{"compound": "ErCrTeO6", "space_group": "P-31c", "method": "r2SCAN+U shifted to the HSE06 gap", "refractive index at 589 nm (across c)": 2.00, "refractive index at 589 nm (along c)": 1.91}